We ran r2SCAN meta-GGA on HfAl<sub>2</sub>SrO<sub>6</sub> [#123] (on the lattice of BaAl2HfO6) and found that its electron band mass is 0.62 m0.
When beta-SiC is calculated with SCAN, the electron band mass is 0.29 m0. Experiment gives it an electron mass of 0.32 m_e (3C, conductivity).
We ran DFT-LDA on Ga<sub>7</sub>P<sub>4</sub>As<sub>3</sub> [#146] and found that its electron band mass is 0.07 m0.
We ran PBE+D3 on cubic K3Sb [Fm-3m] (at 1 GPa) and found that its electron band mass is 0.14 m0.
When ordered InTe<sub>0.5</sub>Se<sub>0.5</sub> [#160] (at 4 GPa) is calculated with PBE+D3(BJ) (remark: doubtful: the gap is so narrow that the bands may be inverted), the electron band mass is 0.06 m0.
We ran r2SCAN meta-GGA on Li<sub>2</sub>GeS<sub>3</sub> [#36] and found that its electron band mass is 0.73 m0.
We ran r²SCAN+rVV10 on TaY<sub>3</sub>O<sub>7</sub> [#20] and found that its electron band mass is 1.18 m0.
When LiAsO2 [P4mm] is calculated with PBE+D3, the electron band mass is 0.45 m0.
We ran DFT-LDA on MgSnS2 [P4mm] (remark: doubtful) and found that its electron band mass is 0.33 m0.
When HfSi<sub>3</sub>O<sub>8</sub> [#3] (+1.5% biaxial strain in the (001) plane) is calculated with DFT (PBE), the electron band mass is 0.48 m0.
We ran LAK on ZrHfGe<sub>2</sub>O<sub>8</sub> [#115] and found that its electron band mass is 0.53 m0.
We ran PW91 on a sheet of ZnSnBr6 (remark: doubtful) and found that its electron band mass is 1.02 m0.
We ran mBJ on CuPt-ordered InGaP2 [R3m] (+1.5% biaxial strain in the (0001) plane) and found that its electron band mass is 0.14 m0. Experimentally, InGaP2 (partially ordered, R3m) has an electron mass of 0.08 m_e (film, from linear shift of interface free-electron to acceptor line in GaAs/InGaP2 heterostructure, magneto-photoluminescence).
We ran DFT (PBEsol) on tetragonal GeO<sub>2</sub> (at 3 GPa) and found that its electron band mass is 0.24 m0.
When MgSiO<sub>3</sub> [#155] (+2.4% uniaxial strain along [1-100], other dimensions held) is calculated with DFT (PBE), the electron band mass is 0.37 m0.
When ordered Ge<sub>2.5</sub>Si<sub>0.5</sub>N<sub>4</sub> [#216] is calculated with PBE+D3, the electron band mass is 0.36 m0.
We ran DFT (PBEsol) on LiCoOSe [R3m] (at 4.5 GPa) and found that its electron band mass is 1.80 m0.
We ran DFT (PBEsol) on ZnCdSi2O6 [Cm] (+0.75% biaxial strain in the (010) plane) and found that its electron band mass is 0.30 m0.
We ran DFT (PBEsol) on ordered Zr<sub>0.75</sub>Ti<sub>0.25</sub>O<sub>2</sub> [#121] (+1.5% biaxial strain in the (001) plane) (remark: doubtful) and found that its electron band mass is 1.43 m0.
We ran DFT (PBE) on HfZrPb<sub>2</sub>O<sub>6</sub> [#225] and found that its electron band mass is 0.28 m0.
When Na4LiF5 [R-3m] is calculated with WC, the electron band mass is 0.62 m0.
When Al<sub>2</sub>Se<sub>3</sub> [#146] is calculated with DFT (PBEsol), the electron band mass is 0.18 m0.
When ordered Mo<sub>0.75</sub>W<sub>0.25</sub>Te<sub>2</sub> [#44] (-1% biaxial strain in the (010) plane) is calculated with rev-vdW-DF2 (remark: doubtful), the electron band mass is 0.45 m0.
When BiCuBr<sub>2</sub>I<sub>2</sub> [#10] (at 4.5 GPa) is calculated with vdW-DF-C09, the electron band mass is 0.36 m0.